DFT results

Task: estimate the r2SCAN result for PtRh3 (Pmm2, No. 25).
Answer: ρ 14.75 g/cm³, mean distance to the closest neighbouring atom 2.700 Å, lattice parameter a 2.713 Å, unit-cell parameter b 4.448 Å, lattice constant c 4.700 Å and avg. NN distance at the Rh site (12 neighbors) 2.716 Å

Q: What does HSE06 give for SiSn (P63mc) (+1% biaxial strain in the (0001) plane)?
A: The V/N is 27.5 Å^3/atom.

Q: What does r²SCAN+D3(BJ) give for Ta2MoWS8 (P1, No. 1) (remark: doubtful: the cells may differ in a second way, such as a distortion that only some of them made, so their differences needn't come from the stated change)?
A: The electronic density of states near the Fermi level (within about 0.4 eV) is 0.395 states/eV per atom, the frequency of the highest optical mode at Γ in the computed cell is 412.3 cm^-1 and the E_mix (ref. TaWS4 and TaMoS4, both Cm) is -1.619 meV atom⁻¹.

Q: What does PBEsol give for LiHgBiF6 (P3, No. 143)?
A: The lowest ω_opt(Γ) (< 0 if imaginary) is 57.37 cm^-1, the mean electronic dielectric constant ε_∞ is 3.479, the directionally averaged long-wavelength refractive index is 1.865 and the birefringence Δn (n_e − n_o) is 0.046.

Q: What does LDA give for BaSrSi (F-43m, No. 216)?
A: The G_Hill is 13.04 GPa, the Hill-averaged Young's modulus is 33.78 GPa, the elastic stiffness coefficient c11 is 53.87 GPa, the elastic stiffness coefficient c12 is 14.19 GPa, the elastic stiffness coefficient c44 is 9.79 GPa and the Poisson's ratio (Hill) is 0.295.

Q: What does PET-OMAD-S (machine-learned potential) give for ZnSnPAs (R3m, No. 160)?
A: The bulk modulus K is 59 GPa.

Q: What does SevenNet-0 (machine-learned potential) give for Mg3TiIr4 (P4/mmm, No. 123) (remark: without LO-TO splitting)?
A: The ω_max(Γ) is 337 cm^-1.

Q: What does LDA give for VRh3 (Pm-3m, No. 221)?
A: The ΔH_f is -0.40 eV atom⁻¹.